DFT results

* MgPt2Ga (P63/mmc), neutral Pt vacancy, 32-atom cell, from the pure elements: r2SCAN defect formation energy 1.3 eV